Within DFT (r2SCAN), Ca4MnTe5 in R-3m is found to have a volume of 30.9 Å³ per atom.
NaBeP in P6_3/mmc was studied in hybrid DFT (HSE06), where its net moment equals 0.00 μB per atom.
K2CuPdF6 in I4/mmm was studied in DFT (r2SCAN), where its density equals 4.21 g/cm³, its energy above competing phases equals 7 meV/atom and its cohesive energy equals 3.74 eV/atom.
hexagonal Laves phase VBe2 was studied in BEEF-vdW, where its net moment equals 0.00 μB per atom.
Ti5S8 in P-3m1 (no spin) was studied in DFT (r2SCAN), where its density equals 3.48 g/cm³, its cohesive energy equals 5.22 eV/atom and its states at Fermi level equals 0.735 per eV per atom.
orthorhombic I in Cmce was studied in hybrid DFT (HSE06), where its calculated least direct gap equals 1.97 eV. When it is measured, the band gap is 1.3 eV.
Within DFT (r2SCAN), Th3Ni2CuIn3 in P-62m is found to have a density of 10.34 g/cm³, an energy above competing phases of 3 meV/atom, a cohesive energy of 4.72 eV/atom and a states at Fermi level of 0.58 per eV per atom.
Within r²SCAN+rVV10, NaRhSi2O6 in C2/c is found to have a density of 4.35 g/cm³, an energy above competing phases of 3 meV/atom and a cohesive energy of 5.76 eV/atom.
AgHg2AlS4 in I-4 was studied in r²SCAN+rVV10, where its bulk modulus equals 67 GPa.
U3ZrN4Se2 in P-3m1 was studied in DFT (r2SCAN) (remark: the magnetic order is undecided), where its net moment equals 0.60 μB per atom.
Within DFT (PBE), FeCr(BO3)2 in R-3 is found to have a net moment of 0.20 μB per atom.
shandite Ni3Sn2S2 was studied in DFT (r2SCAN), where its shear modulus equals 40 GPa and its Young's modulus equals 103 GPa.